DFT results

Ca2Ag7AuP4 in Pm, +2.4% biaxial strain in the (001) plane; r2SCAN; density of states within about 0.4 eV of the Fermi level 0.151 states/eV per atom; energy relative to the unstrained cell 8.341 meV/atom; mean in-plane stress, positive in tension 2.909 GPa
orthorhombic NiPt₄Mn₃ in No. 65, +3.6% uniaxial strain parallel to [100]; MACE-MPA-0 (machine-learned potential); volume 14.7 Å³/atom
chalcopyrite copper gallium sulfide in No. 122, -3% uniaxial strain parallel to [110]; HSE06; calculated smallest direct gap 2.260 eV; energy relative to the unstrained cell 5.655 meV/atom; uniaxial stress, positive in tension -3.050 GPa; vs experiment: unstrained CuGaS2 (chalcopyrite, I-42d): band gap 2.43 eV (direct)
orthorhombic CuCoRhTi in No. 47; PBEsol; lattice constant a 3.481 Å; lattice constant b 3.754 Å; lattice constant c 3.780 Å; density 9.184 g/cm³; mean distance to the nearest neighbour 2.560 Å
hexagonal GaNiHf in No. 189; PBEsol; density of states within about 0.2 eV of the Fermi level 0.323 states/eV per atom
tetragonal Ni₅TiSc₄ in No. 123; r2SCAN; volume 15.2 Å³/atom
tetragonal InAlNi₂Ca in No. 119; r2SCAN; formation energy -0.29 eV/atom
NaCaTlGe in F-43m; mBJ (remark: doubtful: the gap is so narrow that the bands may be inverted); hole mass (harmonic mean over directions) 0.094 m_e
trigonal ZnLiNaO₂ in No. 156, -2.4% uniaxial strain parallel to [0001]; vdW-DF; volume 11.4 Å³/atom
orthorhombic MgSnPbTe₃ in No. 44, +3% equibiaxial strain in (100), other strain components zero; vdW-DF2; calculated band gap 0.44 eV
tetragonal PbAg₂SiO₄ in No. 82, at p = 16 GPa; HSE06; lattice constant a 5.952 Å; lattice constant c 5.761 Å; density 8.380 g/cm³; mean distance to the nearest neighbour 1.885 Å; shortest distance from Pb to its first shell of neighbours 2.364 Å; longest distance from Pb to its first shell of neighbours 2.364 Å
tetragonal Ni₉Co₂Mn in No. 139, I4/mmm atomic arrangement with 67% mixed pairs; r2SCAN; density 8.980 g/cm³; mean distance to the nearest neighbour 2.467 Å; lattice constant a 4.957 Å; lattice constant c 21.10 Å
triclinic C₄H₁₂F₄O₂Se₂Sn₂ in No. 2, at p = 1 GPa; r2SCAN+D3(BJ); longest distance from O to its first shell of neighbours 1.715 Å; change in volume -6.030 %
rocksalt lead telluride, +1.2% [110]/[001] shear strain; HSE06; mean distance to the nearest neighbour 3.259 Å; shortest distance from Pb to its first shell of neighbours 3.259 Å; longest distance from Pb to its first shell of neighbours 3.259 Å
monoclinic Sn₄Al₂Sr₃ in No. 12; r2SCAN; density of states within about 0.2 eV of the Fermi level 0.086 states/eV per atom; shear modulus (Hill average) 24.39 GPa; Young's modulus (Hill average) 61.11 GPa; Poisson's ratio (Hill average) 0.253; longitudinal speed of sound in a polycrystal 3.872 km/s; transverse speed of sound in a polycrystal 2.227 km/s
VMnGa in I4mm; MACE-MPA-0 (machine-learned potential); bulk modulus 146 GPa
rhombohedral Sn₂InCuO₆ in No. 146, +2% axial strain along [112̄0] at fixed cross-section; r2SCAN (remark: doubtful: the average over energy may be far from the value at the Fermi level itself, and can even change the other way); density of states within about 0.2 eV of the Fermi level 0.698 states/eV per atom
tetragonal CdCsCl₂Br in No. 123; evGW@r2SCAN; calculated smallest direct gap 4.813 eV
Cd2YPt in Cmcm; HSE06; calculated band gap 0.00 eV
tetragonal Ni₂PdPtCr₂ in No. 123; PBEsol+DMFT (remark: not the ground state); largest lasting moment of a d shell in the paramagnet 1.692 μB; largest instantaneous moment of a d shell 2.689 μB; mass enhancement of the quasiparticles 2.486
tetragonal W₂Ca₃O₇ in No. 139; r2SCAN+rVV10 (remark: doubtful: it includes the strain energy of another functional's geometry); formation energy -2.64 eV/atom
tetragonal BiGd₄SbO₄ in No. 123; HSE06; formation energy -2.75 eV/atom
FeIr2Zn in P4/mmm, +2% biaxial strain in the (001) plane; optB88-vdW; net magnetic moment 0.00 μB/atom
monoclinic Ir₃Fe₂ in No. 12, 120° spin spiral; WC; net magnetic moment 0.00 μB/atom
orthorhombic Ni₄Zr₂HfGe₄ in No. 71; r2SCAN; density of states within about 0.4 eV of the Fermi level 0.404 states/eV per atom
CuCdGe2As4 in I-4, -2.4% biaxial strain in the (001) plane; r2SCAN; strain normal to the (001) plane 3.030 %
monoclinic C₂H₉N₄Te₄P in No. 9; LDA; hole mass (harmonic mean over directions) 0.906 m_e
cubic FeMnNbSc in No. 215; PBEsol; net magnetic moment 0.08 μB/atom
rhombohedral V₂Se₃ in No. 148; PBEsol (remark: doubtful: the run may have ended in a false, metastable or unconverged electronic or spin state); net magnetic moment 0.20 μB/atom
monoclinic selenium (Se) in No. 15, (001) plane strained biaxially by +0.5%; r2SCAN+D3(BJ); longest distance from Se to its first shell of neighbours 2.367 Å; strain normal to the (001) plane -0.402 %
triclinic VNbHf₂N₄ in No. 2, P1̄ atomic arrangement with 60% mixed pairs; r2SCAN; density of states within about 0.4 eV of the Fermi level 0.221 states/eV per atom; energy relative to the Cm order -1.287 meV/atom
tetragonal TaPb₂O₄ in No. 139; PBEsol; density of states within about 0.2 eV of the Fermi level 0.372 states/eV per atom